[HSE06 hybrid DFT] MgGa₂Te₄ (I-42m, No. 121): calculated smallest valence-to-conduction band separation at the same k-point = 1.35 eV, calculated fundamental gap including spin–orbit effects = 1.07 eV
[r2SCAN+D4] PoTe₂O₆ (P2₁/c, No. 14) (remark: without LO-TO splitting): highest-frequency Γ mode without LO–TO splitting = 746 cm-1
[r2SCAN meta-GGA] MgBeC (P4/nmm, No. 129): mean atomic volume = 9.1 Å3/atom
[r2SCAN meta-GGA] CaSn (P4/mmm): planar-surface αs = 37 %, LSPR quality factor −ε′/ε″ (λ = 532 nm) = 0.23, reflectance R at λ = 532 nm = 51 %, visible light transmission (VLT) at 10 nm film thickness = 51 %, polarization-dependent reflectance difference (532 nm) = 25 points
[HSE06 hybrid DFT] Ga₈P₆Se₂S (C222₁, No. 20): formation energy from the elements = -0.58 eV per atom
[rev-vdW-DF2] TiSBr (Pmmn, No. 59): mean atomic volume = 21.3 Å3/atom
[r2SCAN+rVV10 with independent particles and HSE06's gap] monoclinic NaSbS₂, gap: HSE06, wavelength: 589, thickness: 500: difference in optical absorption threshold between polarizations = 0.71 eV, absorption coefficient at 589 nm = 4.37 per μm, photovoltaic efficiency limit for an absorber thickness of 500 nm = 23.3 %, ion-clamped dielectric constant within the independent-particle approximation (IPA) = 7.80
[r2SCAN+rVV10, from the Fermi surface] Zr₂CTe₂ (R-3m, No. 166): average plasma frequency = 3.60 eV
[r2SCAN meta-GGA] ZrAlSi (Cmcm): formation energy from the elements = -0.61 eV per atom
[r2SCAN meta-GGA] PbFCl-type BiOBr: electronic contribution to the dielectric constant = 5.70, min ω_opt(Γ) = 53 cm-1, maximum phonon frequency ω_max at Γ (with NAC) = 522 cm-1, minimum eigenvalue of the static dielectric tensor = 7.26
[HSE06 hybrid DFT] Ba₃HfS₅ (P4/mmm, No. 123): calculated smallest valence-to-conduction band separation at the same k-point = 1.78 eV
[r2SCAN+rVV10, averaged at 300 K] alpha-BiBr (C2/m): avg. mh* = 0.62 m_0